First-principles data

With r2SCAN, we obtain for tetragonal Mo1 Ti5 Zn4 [P4/mmm] a resistivity times mean free path along worst axis of 52.4 ×10⁻¹⁶ Ω m².

Calculations on orthorhombic Ag3 Cl6 Na1 [Cmmm] with r2SCAN+rVV10 yield a field gradient Vzz (Na) of 0.72 ×10²¹ V/m², a field gradient's asymmetry (Na) of 0.68, a quadrupole coupling size (Na) of 1.82 MHz and a highest NQR line (Na) of 0.978 MHz.

Calculations on orthorhombic Co1 Ir1 Pd1 [Pmmn] with r2SCAN yield a magnetic moment of 0.7 μB per atom.

With r2SCAN+rVV10, we obtain for orthorhombic K2 Te3 [Pnma] an energy above hull of 0.0 meV/atom, a cohesive energy of 2.73 eV/atom, a density of 4.16 g/cm³ and a formation energy with spin-orbit coupling of -0.855 eV/atom.

Calculations on orthorhombic Al3 Sc2 Zn4 [Cmce] with r2SCAN yield a states at the Fermi level per eV per atom of its element (Sc 3d) of 1.53, a states at the Fermi level per eV per atom of its element (Zn 3d) of 0.017 and a states at the Fermi level per eV per atom of its element (Al 3p) of 0.30.

Calculations on alarsite (AlAsO₄) with r2SCAN yield a mean Bader charge (Al) of 2.59 e, a mean Bader charge (As) of 2.97 e and a mean Bader charge (O) of -1.39 e.

With r2SCAN+rVV10, we obtain for Rb3SiPo3 [C2/m] an electrons per atom (filled shells, Rb 4p) of 6.0, a band centre from the valence band top (filled shells, Rb 4p) of -11.30 eV, an electrons per atom (filled shells, Si 3p) of 2.5, a band centre from the valence band top (filled shells, Si 3p) of -3.70 eV, an electrons per atom (filled shells, Po 6p) of 4.8 and a band centre from the valence band top (filled shells, Po 6p) of -1.25 eV.

With r2SCAN, we obtain for monoclinic Ba3 Ca1 N6 Pa2 [C2/m] a formation energy of -1.4 eV per atom.